Compound	System	Method	Remark	out-of-plane distance between metal-ion layers 1 and 2, numbered from the positively poled face [Å]	out-of-plane distance between metal-ion layers 2 and 3, numbered from the positively poled face [Å]	out-of-plane distance between metal-ion layers 3 and 4, numbered from the positively poled face [Å]	out-of-plane distance between metal-ion layers 4 and 5, numbered from the positively poled face [Å]	out-of-plane distance between metal-ion layers 5 and 6, numbered from the positively poled face [Å]	out-of-plane distance between metal-ion layers 6 and 7, numbered from the positively poled face [Å]
free-standing (101) slab of polar orthorhombic (Pca21) Hf0.5Zr0.5O2 with 8 cation layers	polar axis c, Hf and Zr in alternate planes, at -3% biaxial strain, with 1 × (OH⁻ added on the positive face and H⁺ added on the negative face) per 35 Å² cell	r2SCAN+rVV10	not checked against measurements	1.723	1.845	1.870	1.869	1.843	1.941